First-principles data

According to GGA-PBE, cubic CaTiO3 (space group Pm-3m) has a computed smallest direct gap of 2.376 eV. Measurements on CaTiO3 (orthorhombic perovskite, Pnma) find a smallest direct gap of 3.5 eV (Gamma-Gamma, approximate). At the HSE level, YScGaN3 (space group P3m1) (+2% uniaxial strain along [11-20]) shows a computed smallest direct gap of 2.903 eV. According to GGA-PBE, 51R-carborundum (space group #160) (+1.6% (0001) biaxial strain) has a hole mass (harmonic mean over directions) of 0.507 m_e, an energy relative to the unstrained cell of 9.273 meV/atom and a mean in-plane stress, positive in tension of 8.654 GPa. Experiment gives unstrained SiC (alpha, wurtzite, P63mc) a hole mass of 1 m_e (300 K). According to GGA-PBEsol, WSiC₂ (space group #156) (strained +4.5% in shear between [112̄0] and [11̄00]) has a density of states within about 0.2 eV of the Fermi level of 0.380 states/eV per atom, an energy relative to the unstrained cell of 8.250 meV/atom and a shear stress of 5.280 GPa. At the B3LYP level, rock-salt potassium bromide (at p = 3 GPa) shows a computed smallest direct gap of 6.337 eV. Measurements on KBr (NaCl structure, Fm-3m) at ambient pressure find a band gap of 7.5 eV (approximate value). According to PBE+D3, SiO₂ (silicon(IV) oxide) (space group #9) (uniaxial strain ε = -3% along [100]) has an electron effective mass of 0.79 electron masses. When SiO2 (amorphous) is measured, the electron mass is 0.5 m_e (film, tunnelling effective mass, thermally grown thin oxide, Fowler-Nordheim tunnelling). At the AM05 level, Mg10GeBi (space group C2) (+1.6% biaxial strain in the (001) plane) (remark: doubtful) shows an energy relative to the unstrained cell of 2.257 meV/atom. At the MS2 level, MgAg2SiS4 (space group I-4) shows a computed smallest direct gap of 2.361 eV.